{"formula": "dried amorphous SiO2, with strained, exposed Si and 1.4 free OH per nm²", "case": "reaction O-H* + SiH3(NiPr2) → O-SiH3* + HNiPr2 (first ligand exchange), 1.45 nm² cell", "xc": "r²SCAN+rVV10", "remark": "this method missed its lab check on barriers; a more strongly bound state lies off this path; may bind too strongly, as part of the slab is held; one patch of a glass that a learned potential made; the gas binds more strongly elsewhere, from where a barrier would be higher", "E_act (adsorbed reactants → TS) [eV]": 0.28}
{"formula": "InP (110) surface, no adsorbates", "case": "etch step *In + *PH2 + HBr(g) → *In-Br + PH3(g) (HBr turning PH2 into PH3; once the site has reacted with 2 HBr), cell area 1.47 nm²", "xc": "RPBE//r²SCAN+rVV10", "remark": "not checked against measurements; a lower path may exist; the reference surface relaxed to a lower form", "E(TS) − E(adsorbed state) [eV]": 0.14, "transition-state energy vs. reactants at infinite separation [eV]": 0.34, "reverse activation energy from the adsorbed products [eV]": 1.48}
{"formula": "bixbyite-phase In2O3(111) with a hydroxyl coverage of 3.4 bridging OH per nm²", "case": "reaction O-InMe2* + N2O → O-InMe(OMe)* + N2 (oxidant's insertion; following O-H* + InMe3 → O-InMe2* + CH4; the grafted In is bonded to one O and one OH of the surface), simulation cell of area 1.78 nm²", "xc": "RPBE//r²SCAN+rVV10", "remark": "not checked against measurements", "E_act (adsorbed reactants → TS) [eV]": 1.82, "relative energy of the TS (separated reactants = 0) [eV]": 2.06, "reverse activation energy relative to the adsorbed products [eV]": 4.22, "overall energy barrier including desorption (largest rise from any state to a subsequent one) [eV]": 2.06}
{"formula": "β-Si3N4(0001) at surface densities of 6.0 F nm⁻² and 6.0 NH nm⁻²", "case": "etch step (*N)2(*NH)SiF + HF(g) + NH3(g) → (*N)(*NH)SiF2 + *NH + NH3(g) (HF breaking the Si-N back bond (to *N), with NH3 as the proton's relay), in-plane cell area of 1.50 nm²", "xc": "RPBE//r²SCAN+rVV10", "remark": "r2SCAN+rVV10 missed its lab check on barriers", "E_act (adsorbed reactants → TS) [eV]": 1.39, "relative TS energy (separated reactants = 0) [eV]": 0.84}
{"formula": "Cl-terminated Si0.5Ge0.5(100)-(2×1) with one Cl per dimer atom", "case": "etch step (*Si)2GeCl2 + HCl(g) → (*Si)GeCl3 + *SiH (HCl breaking the Ge-Si back bond; once the site has reacted with 1 HCl), at the Ge atom initially bonded to two Cl (2.17, 2.19 Å) and two Si (2.41, 2.43 Å), 2.43 Å bond cleaved, 1.22 nm² surface cell", "xc": "HSE06-D3(BJ)//r²SCAN+rVV10 with a CCSD(T) cluster correction", "remark": "r2SCAN+rVV10 missed its lab check on barriers; includes the strain of a crowded layer; one random arrangement of the alloy", "E_act (adsorbed reactants → TS) [eV]": 2.29, "relative TS energy (separated reactants = 0) [eV]": 2.11, "ΔE‡_rev [eV]": 2.40, "overall forward barrier (maximum energy rise between any two states in reaction order) [eV]": 2.29}
{"formula": "fluorinated α-Al2O3(0001), with 10.2 F per nm²", "case": "ligand transfer F* + Zn(C2H5)2 → C2H5* + ZnF(C2H5), which hands C2H5 to a top Al atom (originally bonded to 2 O and 2 F), 1.37 nm² cell", "xc": "ωB97M-V//r²SCAN+rVV10", "remark": "r2SCAN+rVV10 missed its lab check on barriers; the starting site has a lower form", "E(TS) − E(adsorbed state) [eV]": 0.04, "transition-state energy vs. reactants at infinite separation [eV]": -0.70, "reverse activation energy from the adsorbed products [eV]": 0.08}
{"formula": "amorphous Si2N2O with 1.7 NH2, 3.4 OH and 3.4 NH per nm²", "case": "etch step (*O)SiF3 + H2O(g) → *OH + SiF3(OH)(g) (H2O breaking the last Si-O back bond; once the site has reacted with 2 HF; the site also has a dative bond to *NH2), at the Si that starts bonded to F at 1.64, F at 1.64, F at 1.67, N at 1.74 and O at 1.77 Å, whose 1.77 Å bond breaks, 1.18 nm² cell", "xc": "HSE06-D3(BJ)//r²SCAN+rVV10", "remark": "r2SCAN+rVV10 missed its lab check on barriers; a higher saddle may lie on the way; its edge-sharing tetrahedra may be unusually reactive; one patch of a glass that a learned potential made; one site of one small amorphous model; other bonds change too; the reference surface relaxed to a lower form; the surface is metastable, as it has a lower form", "E_act (adsorbed reactants → TS) [eV]": 1.76, "relative TS energy (separated reactants = 0) [eV]": 1.23, "reverse activation barrier measured from an intermediate state [eV]": 1.87}
{"formula": "clean InAs(001) β2(2×4)", "case": "reaction Ga(CH3)3(g) → Ga(CH3)2* + CH3* (dissociative adsorption) at the two atoms of one dimer (bare As and bare As), top-layer dimer, 2.96 nm² cell", "xc": "r²SCAN+rVV10", "remark": "this method missed its lab check on barriers", "barrier height referenced to the adsorbed state [eV]": 1.24, "saddle-point energy relative to the separated reactants [eV]": 0.53, "backward reaction barrier [eV]": 1.86, "max(Ej − Ei) over all states i and later states j of the reaction path [eV]": 1.24}